First-principles data

Compound; Symmetry; Case; Functional; Remark; Result; measured
nickel manganese iodide NiMnI₄; R3̄m; -; G₀W₀@HSE06; -; "spin-conserving E_g^dir (G0W0/HSE06) 3.42 eV; energy separation between spin-up and spin-down conduction band minima from one-shot GW on HSE06 0.76 eV; E_g (G0W0/HSE06) 3.25 eV; exchange splitting of the valence band maximum from G0W0 on top of HSE06 0.21 eV"; -
Ba₃LaCrTc₃O₁₂; Pmm2; -; r2SCAN+U; -; formation enthalpy -2.6 eV atom⁻¹; -
cesium potassium nickel phosphide CsKNiP₂; Cmcm; -; DFT-HSE06; -; theoretical minimum direct band gap 1.99 eV; -
half-Heusler GdNiSb; -; -; DFT-r2SCAN; -; "G-modulus 57 GPa; Young modulus 142 GPa"; -
Ba₂CoGeO₆; C2; -; r2SCAN+U; -; formation enthalpy -2.2 eV atom⁻¹; -
Bi₂Ge₂Po₂Te₃; P3m1; -; r2SCAN+D4; -; E_exf 17.9 meV/Å^2; -
MnGeTe₃; C2/m; -; DFT-r2SCAN; -; "calculated density 5.60 g/cm3; formation energy ΔE_cp relative to the most competing phases 1 meV per atom; atomisation energy per atom 3.05 eV atom⁻¹; total DOS at the Fermi energy 0.41 per eV per atom"; -
lithium scandium zirconium oxide LiScZrO₄; P4₃22; -; DFT-HSE06; -; theoretical minimum direct band gap 5.76 eV; -
CuPO₃; R32; -; DFT-PBE; -; "calculated density 1.26 g/cm3; formation energy ΔE_cp relative to the most competing phases 42 meV per atom; atomisation energy per atom 4.81 eV atom⁻¹"; -
SiBN2; P21/c; -; DFT-r2SCAN; -; formation enthalpy -1.1 eV atom⁻¹; -
iron protactinium oxide FePaO₄; I4₁/amd; -; r2SCAN+U; -; "largest atomic magnetic moment 3.75 μB; volume magnetization μ_0M 0.00 T; energy change from FM to the most stable non-FM ordering -16 meV per magnetic atom"; -
CsLiSO₄; F4̄3m; -; DFT-HSE06; -; theoretical bandgap energy 7.1 eV; -
ScTi2Cl6; C2; -; r2SCAN+U+rVV10; -; "largest atomic magnetic moment 1.71 μB; volume magnetization μ_0M 0.06 T; energy change from FM to the most stable non-FM ordering -45.9 meV per magnetic atom"; -
lithium nickel oxide LiNiO₂; C2/c; -; r2SCAN+U; -; cell volume per atom 8 Å³ per atom; -
thallium actinium selenide TlAcSe₂; P6₃/mmc; -; r2SCANh; -; net magnetization 0.0 Bohr magnetons per atom; -
TaFeB; P-62m; -; DFT-r2SCAN; -; cell volume per atom 11 Å³ per atom; -
rubidium copper bromide RbCu₂Br₃; Cmcm; -; DFT-r2SCAN; -; "calculated density 4.40 g/cm3; atomisation energy per atom 3.00 eV atom⁻¹"; -
cobalt aluminum oxide CoAl₂O₄; Fd3̄m; double counting: following, kelvin: 1200; PBEsol+DMFT at 1200 K; -; magnetic-ion character at the poorer band edge in DMFT, set to 0 if gapless or if a wide band determines the gap 75 %; -
cesium gadolinium aluminum oxide Cs₂GdAlO₄; I4̄; -; DFT-r2SCAN; -; formation enthalpy -2.7 eV atom⁻¹; -
intermetallic Li₉Ti₂Ag₇; P4mm; -; DFT-r2SCAN; -; cell volume per atom 16 Å³ per atom; -
Tl2LuF5; Cmcm; -; DFT-r2SCAN; -; cell volume per atom 18 Å³ per atom; -
TlHg₂SbTe₄; R3̄m; -; r2SCAN+rVV10; -; formation enthalpy -0.2 eV atom⁻¹; -
alpha-CsCl; -; -; DD-r2SCANH with spin-orbit coupling; -; theoretical bandgap energy 8.4 eV; band gap = 8.0 eV
BaCaTi2N4; P4mm; -; DFT-HSE06; -; net magnetization 0.0 Bohr magnetons per atom; -
rock-salt HfC; Fm-3m; -; DFT-PBE; -; "calculated density 12.58 g/cm3; atomisation energy per atom 8.06 eV atom⁻¹; total DOS at the Fermi energy 0.14 per eV per atom"; density = 12.7 g/cm³ (face-centred cubic, theoretical density), cohesive energy = 380 kcal/mol
lutetium platinum arsenide LuPtAs; P6₃/mmc; -; DFT-r2SCAN; -; formation enthalpy -1.2 eV atom⁻¹; -
ZrTiO4; I-4m2; -; DFT-r2SCAN; -; cell volume per atom 13 Å³ per atom; -
TlSrIO₆; P6₃22; -; DFT-r2SCAN; -; formation enthalpy -1.2 eV atom⁻¹; -
Sr₂BN₂Cl; Pnma; gap: G0W0, wavelength: 589, thickness: 500; r2SCAN+rVV10 with independent particles and G0W0's gap, where absorption reaches 1 per μm; by direct transitions alone, 0.91 eV above the indirect gap; E(α = 1 μm⁻¹) 5.63 eV; -
LiSr₃LaFeO₈; Amm2; -; r2SCAN+U; -; cell volume per atom 13 Å³ per atom; -
potassium iron fluoride K₃FeF₆; P2₁/c; -; r2SCAN+U; the magnetic order is undecided; "largest atomic magnetic moment 4.10 μB; volume magnetization μ_0M 0.35 T; energy change from FM to the most stable non-FM ordering 0.0 meV per magnetic atom"; -
gadolinium tantalum carbide GdTa₃C₄; R3̄m; -; DFT-r2SCAN; -; net magnetization 0.0 Bohr magnetons per atom; -